Calculated properties

DD-PBE0 on HSE06 geometries predicts that a niobium-for-silicon substitution (Nb_Si) in 4H-SiC (4H polytype, charge 0, spin 1/2, on the quasi-cubic site of Si, about C1 symmetry, nucleus: Si with 4 C at 1.86 to 1.90 Å, 3.22 Å from the atom with the most spin) (remark: not fully relaxed; the isotropic part lacks core polarization) has a ²⁹Si isotropic hf coupling (Axx + Ayy + Azz)/3 of -37.2 MHz and an anisotropic HF interaction constant b for ²⁹Si (defined by A∥ = a + 2b) of -1.59 MHz.

PBEsol on HSE06 geometries predicts that tellurium on a lattice site complexed with bismuth on a lattice site (Te_Si–Bi_Si) in diamond cubic Si (space group Fd-3m, no. 227) (charge 0, spin 1/2, about C3v symmetry, nucleus: Si with 4 Si at 2.34 to 2.36 Å, 5.74 Å from the atom with the most spin, mean of 3 alike) (remark: probably depends on the cell's size; the isotropic part lacks core polarization) has a ²⁹Si isotropic hf coupling (Axx + Ayy + Azz)/3 of -22.4 MHz and an anisotropic HF interaction constant b for ²⁹Si (defined by A∥ = a + 2b) of -0.34 MHz.